Calculated properties

Q: What does SCAN give for Cu₈GeSn (P422, No. 89) (remark: doubtful: it includes the strain energy of another functional's geometry)?
A: The mixing energy relative to Cu₄Ge and Cu₄Sn in the P4/nbm structure is 18.79 meV atom⁻¹.